Calculated properties

compound; space group; case; theory; remark; result
amorphous In-Ga-Zn oxide (In:Ga:Zn = 2:1:3); -; O atom (bonded to 1 In and 3 Zn at 1.94 to 2.16 Å), defect-free, quenched sample 3; LAK on r²SCAN geometries; "such values missed their lab check; a learned potential made the glass; the sign means little, as η is near 1"; ¹⁷O quadrupolar coupling constant C_Q 1.73 MHz
interstitial C near the interface of SiO2 on the polar faces of 4H-SiC (model 3); -; 4.8 Å into the amorphous SiO2 from interface 1, the Si face, (0001), of 4H-SiC against SiO2, bonded to 1 O + 1 Si at charge +2, bonded to 1 O + 2 Si at charge -2, Fermi level at the VBM of 4H-SiC, against graphite; HISS; "one site in one model; includes a wider rearrangement of the stack; not converged with the cell's size; its depth differs with its charge; not checked against measurements"; formation energy for a defect charge of -2 12.82 eV
single W adatom at an A step (with a square microfacet) of Os(0001); -; -; RPBE; the same calculation in r2SCAN+rVV10 missed its lab check on metal adatoms; adatom adsorption energy at the lower step edge, referenced to the isolated atom (negative if bound) -7.675 eV
rutile SnO2; P42/mnm; Fe-for-Sn substitution, defect charge -1, spin moment 5 μ_B, concentration 1·10²⁰ cm⁻³, neglecting scattering by free electrons and holes; PBEsol (partly with r²SCAN force constants) + T-matrix and Boltzmann transport; "the same calculation in r2SCAN missed its lab check on dopants that give free carriers; the defect's scattering is probably a little low; leaves out scattering by the defect's spin or reorientation"; "κ_L (⊥ c, 300 K) 30.7 W/(m K); lattice thermal conductivity along the c axis at 300 K 44.6 W/(m K)"